- beta-gallia, Tc substitutional on Ga, charge +1, spin 3/2, on the Ga site with 6 O at a mean 2.00 Å, about Cs symmetry, nucleus: Ga with 4 O at 1.82 to 1.86 Å, 3.38 Å from the atom with the most spin, mean of 2 alike, the lower in isotropic coupling's size of 2 such: r2SCAN on HSE06 geometries (remark: the isotropic part lacks core polarization; in a test radical the isotropic part was over 25% off the all-electron value) isotropic hf interaction constant a of ⁶⁹Ga 12.5 MHz, Ga-69 dipolar hyperfine constant A_dip (A∥ = A_iso + 2A_dip) 1.12 MHz
- Ga-Zn-O in the amorphous phase (Ga:Zn at. ratio 1:2), O atom (bonded to 1 Ga and 2 Zn; 2.88 Å from the defect) at an O vacancy (charge 0; the missing O was bonded to 1 Ga and 3 Zn; nearest metals Zn at 1.4 Å, Ga at 1.7 Å, Zn at 2.5 Å, Zn at 2.7 Å and Zn at 2.8 Å): HSE06 on r2SCAN geometries (remark: such values missed their lab check; a learned potential made the glass) NQCC C_Q for ¹⁷O 5.67 MHz